Simulation summary

Task: estimate the harmonic transition-state theory on optB88-vdW//rev-vdW-DF2 result for the formation of MoO2(NH2)Cl* and Cl* from MoO2(NH2)Cl2* on the Mo/N-terminated β-Mo2N(001) slab (remark: the same calculation in rev-vdW-DF2 missed its lab check on barriers).
Answer: log₁₀ of the forward rate constant kf (s⁻¹) at 200 °C 12.1, log₁₀ of the forward rate constant kf (s⁻¹) at 300 °C 12.2, log₁₀ of the forward rate constant kf (s⁻¹) at 400 °C 12.3 and log₁₀(k_−1/s⁻¹), reverse step, per site with θ = 1 for each reacting adsorbate, T = 300 °C 2.1

Q: What does harmonic transition-state theory on RPBE//rev-vdW-DF2 give for the reaction Ru(PF3)3* → Ru(PF3)2* + PF3* on Ru(0001) (remark: an earlier saddle may be higher)?
A: The log₁₀ of the forward rate constant kf (s⁻¹) at 200 °C is 6.5, the log₁₀ of the forward rate constant kf (s⁻¹) at 300 °C is 7.5, the log₁₀ of the forward rate constant kf (s⁻¹) at 400 °C is 8.3 and the log₁₀(k_−1/s⁻¹), reverse step, per site with θ = 1 for each reacting adsorbate, T = 300 °C is 7.6.

Q: What does harmonic transition-state theory on RPBE//rev-vdW-DF2 give for the reaction SiF4* → SiF3* + F* on Ir(111) (remark: the reactant is unbound in this method, so this means little)?
A: The log₁₀ of the forward rate constant kf (s⁻¹) at 200 °C is -2.7, the log₁₀ of the forward rate constant kf (s⁻¹) at 300 °C is -0.2 and the log₁₀ of the forward rate constant kf (s⁻¹) at 400 °C is 1.6.

Task: estimate the harmonic transition-state theory on r²SCAN+rVV10//rev-vdW-DF2 result for the dissociation of adsorbed BF into adsorbed B and F on Mo(111) (remark: the same calculation in rev-vdW-DF2 missed its lab check on barriers).
Answer: log₁₀ of the forward rate constant kf (s⁻¹) at 200 °C 4.9, log₁₀ of the forward rate constant kf (s⁻¹) at 300 °C 6.1, log₁₀ of the forward rate constant kf (s⁻¹) at 400 °C 7.0 and log₁₀(k_−1/s⁻¹), reverse step, per site with θ = 1 for each reacting adsorbate, T = 300 °C 4.5

Task: estimate the harmonic transition-state theory on RPBE//rev-vdW-DF2 result for HCHO* dissociation to HCO* + H* on the IrAl(110) surface exposing both Al and Ir.
Answer: log₁₀ of the forward rate constant kf (s⁻¹) at 200 °C 8.6, log₁₀ of the forward rate constant kf (s⁻¹) at 300 °C 9.4, log₁₀ of the forward rate constant kf (s⁻¹) at 400 °C 10.0, log₁₀(k_−1/s⁻¹), reverse step, per site with θ = 1 for each reacting adsorbate, T = 300 °C 1.5 and log10 of the reaction probability per gas-surface collision at 300 °C -3.8

Task: estimate the harmonic transition-state theory on optB88-vdW//rev-vdW-DF2 result for decomposition of surface-bound Rh(C2H4) to Rh* and C2H4* on Al/Rh-terminated RhAl (110) (remark: the same calculation in rev-vdW-DF2 missed its lab check on barriers).
Answer: log₁₀ of the forward rate constant kf (s⁻¹) at 200 °C 5.1, log₁₀ of the forward rate constant kf (s⁻¹) at 300 °C 6.3, log₁₀ of the forward rate constant kf (s⁻¹) at 400 °C 7.1 and log₁₀(k_−1/s⁻¹), reverse step, per site with θ = 1 for each reacting adsorbate, T = 300 °C 9.5

Q: What does harmonic transition-state theory on rev-vdW-DF2 give for Al(N(CH3)2)F* decomposition to AlF* and N(CH3)2* on the Al termination of RuAl(100) (remark: this method missed its lab check on barriers)?
A: The log₁₀ of the forward rate constant kf (s⁻¹) at 200 °C is 2.3, the log₁₀ of the forward rate constant kf (s⁻¹) at 300 °C is 4.3, the log₁₀ of the forward rate constant kf (s⁻¹) at 400 °C is 5.7 and the log₁₀(k_−1/s⁻¹), reverse step, per site with θ = 1 for each reacting adsorbate, T = 300 °C is 9.9.

Q: What does harmonic transition-state theory on r²SCAN+rVV10//rev-vdW-DF2 give for *NH3 + *Cl → *NH2 + *HCl on the mixed Al/Co-terminated CoAl(110) surface (remark: the same calculation in rev-vdW-DF2 missed its lab check on barriers; the slab's lower magnetic state isn't used)?
A: The common logarithm of the rate constant of the forward reaction in s⁻¹ per site, at 200 °C and unit coverages is -5.7, the common logarithm of the rate constant of the forward reaction in s⁻¹ per site, at 300 °C and unit coverages is -2.5, the common logarithm of the rate constant of the forward reaction in s⁻¹ per site, at 400 °C and unit coverages is -0.3 and the log₁₀(k_−1/s⁻¹), reverse step, per site with θ = 1 for each reacting adsorbate, T = 300 °C is 11.7.